Calculated properties

## amorphous InGaZnO4 of low density (5.53 g/cm³), In atom (bonded to 6 O; 3.83 Å from the defect) at an O vacancy (charge 0; the missing O was bonded to 2 In and 2 Zn; nearest metals In at 1.6 Å, In at 1.9 Å, Zn at 2.4 Å, Zn at 3.1 Å and Ga at 3.6 Å)
r²SCAN results
remark: such values missed their lab check, which had only other elements; a learned potential made the glass; the sign means little, as η is near 1
¹¹⁵In NQCC (C_Q): 114 MHz
electric-field-gradient (EFG) asymmetry η: 0.93

## am-In$_2$O$_3$, In atom (bonded to 6 O at 2.12 to 2.44 Å), defect-free quenched configuration #3
r2SCAN with semicore states results
remark: such values missed their lab check, which had only other elements; a learned potential made the glass
¹¹⁵In NQCC (C_Q): 219 MHz